Formula, Space group, Theory, Energy relative to the Aem2 structure [meV/atom]
ZnIn2Se4, I-4, MACE-MPA-0 (machine-learned potential), -9.120